Within HSE06 hybrid DFT, a (010)-oriented surface of plutonium nickel carbide PuNiC2 in Amm2 (9.0 Å thick film) (remark: doubtful: it includes the strain energy of another functional's geometry) is found to have a surface energy of 1.92 J/m2.
Within r2SCAN meta-GGA, the (010) surface of BaCu2P4 in Fddd (5.0 Å film) is found to have a surface energy of 0.71 J/m2.
Within PET-OMat-S (machine-learned potential), a (10-11)-oriented surface of Pt4Cu intermetallic in R-3m (9.4 Å thick film) is found to have a surface energy of 1.88 J/m2.
The (110) surface of MgHfIr2 in Fm-3m (4.5 Å film) was studied in PET-OMat-S (machine-learned potential), where its surface energy equals 1.77 J/m2.
Within DFT-LDA, a (010)-oriented surface of vanadium boride V3B4 in Immm (7.5 Å thick film) (remark: doubtful: it includes the strain energy of another functional's geometry) is found to have a surface energy of 4.64 J/m2.
Within PET-OMat-S (machine-learned potential), the (11-20) surface of Ga4NP3 in P3m1 (3.7 Å film) is found to have a surface energy of 0.33 J/m2.
The (010) surface of InAlSe2 in C2/c (12.1 Å film) was studied in DFT-LDA (remark: doubtful: it includes the strain energy of another functional's geometry), where its surface energy equals 0.27 J/m2.
Within optB88-vdW, a (11-20)-oriented surface of hafnium indium gallium nitride Hf4InGaN2 in P-6m2 (6.4 Å thick film) (remark: doubtful: it includes the strain energy of another functional's geometry) is found to have a surface energy of 1.99 J/m2.
Within HSE06 hybrid DFT, a (100)-oriented surface of Ag2ZnIn intermetallic in I4/mmm (8.3 Å thick film) (remark: doubtful: it includes the strain energy of another functional's geometry) is found to have a surface energy of 0.76 J/m2.
Within optB88-vdW, a (010)-oriented surface of La2IrPd intermetallic in Amm2 (3.9 Å thick film) (remark: doubtful: it includes the strain energy of another functional's geometry) is found to have a surface energy of 1.27 J/m2.
Within r²SCAN+D4+SOC, a (100)-oriented surface of BaAlSiF in P4/nmm (12.6 Å thick film) is found to have a surface energy of 0.83 J/m2.
Within r2SCAN meta-GGA, a (100)-oriented surface of mercury zinc sulfide HgZn2S3 in Imm2 (5.8 Å thick film) is found to have a surface energy of 0.45 J/m2.
A (11-20)-oriented surface of magnesium zinc sulfide MgZnS2 in P3m1 (7.8 Å thick film) was studied in PBEsol+D3 (remark: doubtful: it includes the strain energy of another functional's geometry), where its surface energy equals 0.67 J/m2.
Within DFT (PBEsol), the (110) surface of Mg2SSe in I-42d (12.3 Å film) is found to have a surface energy of 0.56 J/m2.
A (0001)-oriented surface of D019 La3Al (13.4 Å thick film) was studied in WC (remark: doubtful: it includes the strain energy of another functional's geometry), where its surface energy equals 1.01 J/m2.
A (101)-oriented surface of Hf4FePt intermetallic in P4/mcc (8.3 Å thick film) was studied in BLYP (remark: doubtful: it includes the strain energy of another functional's geometry), where its surface energy equals 1.33 J/m2.
A (001)-oriented surface of Cs2HfCl4Br2 in C2/m (12.2 Å thick film) was studied in PET-MAD-S 1.6 (machine-learned potential), where its surface energy equals 0.06 J/m2.
A (110)-oriented surface of double perovskite Ba2CaTeO6 (8.9 Å thick film) was studied in HSE06 hybrid DFT, where its surface energy equals 1.16 J/m2.
Within r²SCAN+rVV10, a (100)-oriented surface of Cd2SnGeAs4 in I-4 (15.1 Å thick film) (remark: doubtful: it includes the strain energy of another functional's geometry) is found to have a surface energy of 0.79 J/m2.
A (101)-oriented surface of magnesium zirconium nitride MgZrN2 in I41/amd (12.0 Å thick film) was studied in r²SCAN+SOC, where its surface energy equals 1.64 J/m2.
A (11-20)-oriented surface of PdNi5 intermetallic in P-3m1 (7.6 Å thick film) was studied in DFT (PBEsol), where its surface energy equals 2.31 J/m2.
The (100) surface of CaNiSi3 in I4mm (8.1 Å film) was studied in BEEF-vdW (remark: doubtful: it includes the strain energy of another functional's geometry), where its surface energy equals 0.99 J/m2.
Within r2SCAN meta-GGA, a (100)-oriented surface of Ce2Pd2Pb intermetallic in P4/mbm (11.7 Å thick film) is found to have a surface energy of 1.32 J/m2.
A (11-20)-oriented surface of potassium indium oxide KInO2 in P63/mmc (6.6 Å thick film) was studied in HSE06 hybrid DFT, where its surface energy equals 0.78 J/m2.
A (010)-oriented surface of VCr3 intermetallic in Cmcm (8.0 Å thick film) was studied in r2SCAN meta-GGA, where its surface energy equals 3.42 J/m2.
Within HISS, the (100) surface of ScFeSi in I4/mmm (3.8 Å film) (remark: doubtful: it includes the strain energy of another functional's geometry) is found to have a surface energy of 1.47 J/m2.
The (10-10) surface of RhAl2 in P-62m (18.4 Å film) was studied in DFT-LDA (remark: doubtful: it includes the strain energy of another functional's geometry), where its surface energy equals 1.94 J/m2.
Within HSE06 hybrid DFT, a (101)-oriented surface of hafnium nickel silicide Hf4NiSi in P4/mcc (6.0 Å thick film) (remark: doubtful: it includes the strain energy of another functional's geometry) is found to have a surface energy of 2.08 J/m2.
A (100)-oriented surface of Sc2Ag2Al intermetallic in Cmmm (8.8 Å thick film) was studied in PET-OMat-S (machine-learned potential), where its surface energy equals 1.22 J/m2.
A (100)-oriented surface of barium yttrium bismuth sulfide Ba2Y2Bi2S in I4/mmm (12.9 Å thick film) was studied in rev-vdW-DF2 (remark: doubtful: it includes the strain energy of another functional's geometry), where its surface energy equals 0.66 J/m2.
Within HSE06 hybrid DFT, the (110) surface of CuMoO4 in Cmcm (9.6 Å film) (remark: doubtful: it includes the strain energy of another functional's geometry) is found to have a surface energy of 2.39 J/m2.
Within r2SCAN meta-GGA, a (001)-oriented surface of scheelite LuNbO4 in I41/a (8.1 Å thick film) is found to have a surface energy of 1.03 J/m2.